crystal & space group & functional & atomic volume [Å^3/atom] \\
\hline
YCoNiB2 & I-4m2 & DFT (PBEsol) & 11 \\
monoclinic Cs$_2$Li$_2$ThO$_4$ & C2/m, #12 & DFT (PBEsol) & 17 \\